First-principles data

Crystal  Symmetry  System  Theory  Result
LiIn3Ga3Bi  P4mm  -  PBEsol  ρ 7.253 g/cm^3; average nearest-neighbor distance 2.943 angstrom; a-axis lattice constant 4.555 angstrom; lattice constant c 8.493 angstrom; average distance from the In site to its 13 nearest neighbors 3.297 angstrom
ordered Zr0.5Ti0.5O2  Cmmm  +1.5% axial strain in the [001] direction  rigid-ion Morse (force field)  atomic volume 11.7 Å3/atom
chalcopyrite MgSiAs2  -  -  PBEsol  lowest optical phonon frequency at Γ (imaginary shown as negative) 71.05 cm^-1
Ti2Sn  P63/mmc  +1% biaxial strain parallel to (0001)  PET-OMat-S (machine-learned potential)  strain energy per atom 3.258 meV atom⁻¹; average in-plane stress (tensile positive) 2.746 GPa